- TiSe (Pnma), -3.6% biaxial strain in the (001) plane: GAM electronic DOS in a window of about ±0.2 eV centered on the Fermi energy 0.485 states/eV per atom, strain energy 28.38 meV per atom, mean in-plane stress σ∥ (positive = tensile) -6.774 GPa